{"formula": "short-circuited Pt(111)/wurtzite Al0.67Sc0.33N(0001)/Pt(111) capacitor", "case": "8 cation planes thick, ordered alloy with zigzag chains of the rarer cation, fcc Pt strained to fit the film, single domain, with 1 N added for each outermost cation at its top interface, polarized away from the top interface", "xc": "PBEsol with a finer k-mesh on r²SCAN+rVV10 geometries", "remark": "not checked against measurements; an interface reacted; includes any change in the interface's reconstruction", "nitrogen addition energy measured from the stoichiometric interface, with an uncorrected N2 reference at 0 K [eV per N added]": 1.31}
{"formula": "short-circuited Al(111)/wurtzite Al0.67Sc0.33N(0001)/Al(111) capacitor", "case": "8 cation planes thick, ordered alloy with zigzag chains of the rarer cation, fcc Al strained to fit the film, abrupt single-domain model, with 1 N added for each outermost cation at its top interface, polarized toward the top interface", "xc": "PBEsol with a finer k-mesh on r²SCAN+rVV10 geometries", "remark": "not checked against measurements; an electrode reconstructed; an electrode reconstructed in the reference capacitor; includes any change in the interface's reconstruction", "nitrogen addition energy measured from the stoichiometric interface, with an uncorrected N2 reference at 0 K [eV per N added]": -2.09}